According to HSE06 hybrid DFT, a Si vacancy with added 3 H near the interface of pseudomorphic Si0.75Ge0.25 on Si(001) (3.4 Å into the Si from interface 1) (remark: one site in one model; one charge is only metastable; this method missed its lab check) has a defect transition level (+1/0) above E$_V$ of Si$_{0.75}$Ge$_{0.25}$ of -0.08 eV.
According to r2SCAN meta-GGA, Li in solid solution in platinum dialuminide [Fm-3m] (rich limits set by the pure elements or spontaneous vacancies, ignoring other compounds) (remark: this method missed its lab check) has a Pt-rich equilibrium activation enthalpy of diffusion via V_Al, with its most stable site as the zero of energy of 2.00 eV and an activation energy for Al-vacancy-mediated diffusion at equilibrium under Al-rich conditions, referenced to the most stable site of 3.52 eV.
According to rev-vdW-DF2, the loss of one Cl atom from adsorbed CH$_3$Cl to the Al/Ru-terminated RuAl(110) surface, leaving CH$_3$* and Cl* (remark: not checked against measurements) has an energy of reaction with all species adsorbed separately of -1.33 eV.
At the LAK on r2SCAN geometries level, an O atom (bonded to 2 In and 1 Zn; to 2 In and 2 Zn without the defect; 3.75 Å from the defect) at interstitial H (charge -1; as a hydroxyl; nearest metals Zn at 2.1 Å, Zn at 2.3 Å, Zn at 2.4 Å, In at 2.5 Å and In at 2.7 Å) in a-In–Ga–Zn–O with cation ratio In:Ga:Zn = 2:1:3 (remark: such values missed their lab check; a learned potential made the glass; the structure isn't a minimum in HSE06; metals trap two of the electrons, and in HSE06 such forms are almost never as stable as charge +1; includes a lasting rearrangement of the glass) shows a ¹⁷O quadrupolar coupling constant C_Q of 4.36 MHz.
At the HSE06 hybrid DFT level, interstitial C near the interface of amorphous Al2O3 on amorphous InGaZn4O7 (0.1 Å into the amorphous Al2O3 from interface 2, bonded to 2 O + 1 Zn at charge +3, bonded to 1 Ga + 1 O + 1 Zn at charge 0) (remark: one site in one model) shows a net spin moment, q = +1 of 1 Bohr magnetons, a closest-neighbor bond length of the C atom, to O, charge state +1 of 1.169 angstrom, an intrinsic atomic orbital charge, C atom, q = +1 of -0.09 e and a highest Hirshfeld atomic spin density, on C, q = +1 of 0.32 Bohr magnetons.
At the r2SCAN on HSE06 geometries level, Si on B's site next to a vacancy of B in h-BN [P63/mmc] (at the measured lattice, charge -1, spin 1/2, about C1 symmetry, nucleus: N with 3 B at 1.44 to 1.47 Å, 2.44 Å from the atom with the most spin) shows a quadrupolar coupling constant C$_Q$ for nitrogen-14 of -0.10 MHz and a spin-up minus spin-down electron count in the atom's Voronoi cell of 0.031 electrons.
According to RPBE on r2SCAN+rVV10 geometries, a polar Pca2_1 ZrO$_2$(001) slab between the (110) faces of two molybdenum electrodes shorted together (8 cation planes thick, bcc Mo strained to fit the film, abrupt single-domain model, polarization counted from cubic fluorite, with 1 O removed for each outermost cation at its top interface) (remark: not checked against measurements; such voltages were far off in lab checks, mostly with the wrong sign) has a built-in bias V$_{bi}$ (TE minus BE electron barrier, D = 0) of -0.53 V.
According to r2SCAN+rVV10 with HSE06 band edges, Sr on As's site in monoclinic As2Se3 [P21/c] (on the 4e site with 3 Se neighbours at a mean 2.42 Å) (remark: a charge may not be stable; a further charge may be stable; this method missed its lab check) has a highest stable charge state of 3 e.